compound	system	functional	remark	result
gas-phase reaction TiI4 → TiI3 + I	-	r2SCAN-D4//PBE0-D3(BJ)	-	bond dissociation energy at 298 K (as an enthalpy) 257.4 kJ mol⁻¹
gas-phase reaction BiMe2(NHMe) → BiMe2 + NHMe	-	r2SCAN-D4//PBE0-D3(BJ)	not checked against measurements	bond dissociation energy at 298 K (as an enthalpy) 186.0 kJ mol⁻¹
the gas-phase reaction BH2(NEtMe) → BH2 + NEtMe	-	ωB97M-V//PBE0-D3(BJ)	not checked against measurements	bond dissociation energy at 298 K (as an enthalpy) 555.4 kJ mol⁻¹; ΔG_rxn at 298 K and 1 bar 503 kJ mol⁻¹; ΔG_rxn at 500 K and 1 bar 467 kJ mol⁻¹; ΔG_rxn at 700 K and 1 bar 431 kJ mol⁻¹
gas-phase reaction Ca(tfac)2 → Ca(tfac) + tfac	tfac: trifluoroacetylacetonato	ωB97M(2)//PBE0-D3(BJ)	not checked against measurements	bond dissociation energy at 298 K (as an enthalpy) 524.9 kJ mol⁻¹
gas-phase reaction Pd(nacnac)2 → Pd(nacnac) + nacnac	nacnac: N,N'-dimethyl-2,4-pentanediiminato	ωB97M-V//PBE0-D3(BJ)	not checked against measurements	bond dissociation energy at 298 K (as an enthalpy) 296.0 kJ mol⁻¹; ΔG_rxn at 298 K and 1 bar 216 kJ mol⁻¹; ΔG_rxn at 500 K and 1 bar 162 kJ mol⁻¹; ΔG_rxn at 700 K and 1 bar 110 kJ mol⁻¹
gas-phase reaction AgCl(N2) → AgCl + N2	-	CCSD(T)//PBE0-D3(BJ)	not checked against measurements	bond dissociation energy at 298 K (as an enthalpy) 52.6 kJ mol⁻¹
gas-phase reaction GeCl3(NHEt) → GeCl3 + NHEt	-	ωB97M(2)//PBE0-D3(BJ)	not checked against measurements	bond dissociation energy at 298 K (as an enthalpy) 338.1 kJ mol⁻¹
the gas-phase reaction ReBr5 → ReBr4 + Br	-	r2SCAN-D4//PBE0-D3(BJ)	a ground state's spin is unsure	bond dissociation energy at 298 K (as an enthalpy) 216.2 kJ mol⁻¹
the gas-phase reaction P(SH)3 → P(SH)2 + SH	-	ωB97M-V//PBE0-D3(BJ)	not checked against measurements	bond dissociation energy at 298 K (as an enthalpy) 258.5 kJ mol⁻¹; ΔG_rxn at 298 K and 1 bar 211 kJ mol⁻¹; ΔG_rxn at 500 K and 1 bar 178 kJ mol⁻¹; ΔG_rxn at 700 K and 1 bar 146 kJ mol⁻¹
gas-phase reaction InBr3 → InBr2 + Br	-	CCSD(T)//PBE0-D3(BJ)	not checked against measurements	bond dissociation energy at 298 K (as an enthalpy) 306.2 kJ mol⁻¹
gas-phase reaction Pt(mmp)2 → Pt(mmp) + mmp	mmp: 1-methoxy-2-methyl-2-propoxo	ωB97M(2)//PBE0-D3(BJ)	not checked against measurements	bond dissociation energy at 298 K (as an enthalpy) 440.3 kJ mol⁻¹
gas-phase reaction SbH2Et → SbH2 + Et	-	PBE0-D3(BJ)	-	bond dissociation energy at 298 K (as an enthalpy) 219.2 kJ mol⁻¹; entropy of reaction, ΔS_rxn (T = 298 K, P = 1 bar) 175 J/(mol K)
gas-phase reaction GeMe(NH2)3 → Ge(NH2)3 + Me	-	CCSD(T)//PBE0-D3(BJ)	-	bond dissociation energy at 298 K (as an enthalpy) 331.2 kJ mol⁻¹
gas-phase reaction ReCp(CO)2(PH3) → ReCp(CO)(PH3) + CO	-	ωB97M(2)//PBE0-D3(BJ)	not checked against measurements; a ground state's spin is unsure	bond dissociation energy at 298 K (as an enthalpy) 298.8 kJ mol⁻¹
gas-phase reaction RuCpH(CO)2 → RuCp(CO)2 + H	-	ωB97M(2)//PBE0-D3(BJ)	not checked against measurements	bond dissociation energy at 298 K (as an enthalpy) 320.2 kJ mol⁻¹
gas-phase reaction Sc(vinyl)3 → Sc(vinyl)2 + vinyl	-	r2SCAN-D4//PBE0-D3(BJ)	not checked against measurements	bond dissociation energy at 298 K (as an enthalpy) 330.1 kJ mol⁻¹
the gas-phase reaction Zr(OMe)4(CO) → Zr(OMe)4 + CO	-	CCSD(T)//PBE0-D3(BJ)	not checked against measurements	bond dissociation energy at 298 K (as an enthalpy) 6.3 kJ mol⁻¹
gas-phase reaction Rh(hfac)(cod) → Rh(hfac) + cod	cod: 1,5-cyclooctadiene, hfac: hexafluoroacetylacetonato	ωB97M-V//PBE0-D3(BJ)	not checked against measurements; the functionals disagree widely; a ground state's spin is unsure	bond dissociation energy at 298 K (as an enthalpy) 352.0 kJ mol⁻¹; ΔG_rxn at 298 K and 1 bar 283 kJ mol⁻¹; ΔG_rxn at 500 K and 1 bar 235 kJ mol⁻¹; ΔG_rxn at 700 K and 1 bar 188 kJ mol⁻¹
the gas-phase reaction MoO(OiPr)4 → MoO(OiPr)3 + OiPr	-	r2SCAN-D4//PBE0-D3(BJ)	not checked against measurements	bond dissociation energy at 298 K (as an enthalpy) 290.1 kJ mol⁻¹
gas-phase reaction InCl(NH2)2 → InCl(NH2) + NH2	-	CCSD(T)//PBE0-D3(BJ)	not checked against measurements	bond dissociation energy at 298 K (as an enthalpy) 295.5 kJ mol⁻¹
gas-phase reaction GaPhCl2 → GaCl2 + Ph	-	r2SCAN-D4//PBE0-D3(BJ)	not checked against measurements	bond dissociation energy at 298 K (as an enthalpy) 331.4 kJ mol⁻¹
gas-phase reaction SnCl3(SMe) → SnCl3 + SMe	-	r2SCAN-D4//PBE0-D3(BJ)	not checked against measurements	bond dissociation energy at 298 K (as an enthalpy) 250.1 kJ mol⁻¹
gas-phase reaction TaCl(NH2)4 → TaCl(NH2)3 + NH2	-	r2SCAN-D4//PBE0-D3(BJ)	not checked against measurements	bond dissociation energy at 298 K (as an enthalpy) 354.2 kJ mol⁻¹
the gas-phase reaction SiF4(SMe2) → SiF4 + Me2S	-	PBE0-D3(BJ)	not checked against measurements; a ligand is only loosely held	bond dissociation energy at 298 K (as an enthalpy) 14.4 kJ mol⁻¹; entropy of reaction, ΔS_rxn (T = 298 K, P = 1 bar) 122 J/(mol K)
gas-phase reaction Mn(CF3)(CO)5 → Mn(CO)5 + CF3	-	ωB97M(2)//PBE0-D3(BJ)	-	bond dissociation energy at 298 K (as an enthalpy) 251.1 kJ mol⁻¹
gas-phase reaction GeCl2(NHMe2) → GeCl2 + HNMe2	-	PBE0-D3(BJ)	not checked against measurements	bond dissociation energy at 298 K (as an enthalpy) 113.7 kJ mol⁻¹; entropy of reaction, ΔS_rxn (T = 298 K, P = 1 bar) 166 J/(mol K)
gas-phase reaction Co(CO)2(NO)(PMe3) → Co(CO)2(NO) + PMe3	-	ωB97M(2)//PBE0-D3(BJ)	this method missed its lab check; the functionals disagree widely; far from the other functionals	bond dissociation energy at 298 K (as an enthalpy) 297.6 kJ mol⁻¹
gas-phase reaction SnCl3I → SnCl2I + Cl	-	r2SCAN-D4//PBE0-D3(BJ)	-	bond dissociation energy at 298 K (as an enthalpy) 332.2 kJ mol⁻¹
gas-phase reaction GaBr3(NCMe) → GaBr3 + MeCN	NCMe: acetonitrile	r2SCAN-D4//PBE0-D3(BJ)	this method missed its lab check	bond dissociation energy at 298 K (as an enthalpy) 78.5 kJ mol⁻¹
gas-phase reaction GaCl(NMe2)2 → GaCl(NMe2) + NMe2	-	r2SCAN-D4//PBE0-D3(BJ)	not checked against measurements	bond dissociation energy at 298 K (as an enthalpy) 275.4 kJ mol⁻¹
gas-phase reaction SbH2(iBu) → SbH2 + iBu	-	PBE0-D3(BJ)	-	bond dissociation energy at 298 K (as an enthalpy) 222.3 kJ mol⁻¹; entropy of reaction, ΔS_rxn (T = 298 K, P = 1 bar) 173 J/(mol K)
gas-phase reaction Pt(dmamp)2 → Pt(dmamp) + dmamp	dmamp: 1-dimethylamino-2-methyl-2-propoxo	ωB97M-V//PBE0-D3(BJ)	not checked against measurements	bond dissociation energy at 298 K (as an enthalpy) 520.4 kJ mol⁻¹; ΔG_rxn at 298 K and 1 bar 442 kJ mol⁻¹; ΔG_rxn at 500 K and 1 bar 387 kJ mol⁻¹; ΔG_rxn at 700 K and 1 bar 334 kJ mol⁻¹